{"formula": "InO6Sr2Ta", "sg": "I4/m, #87", "xc": "GGA-PBEsol", "low-frequency dielectric constant": 27.3}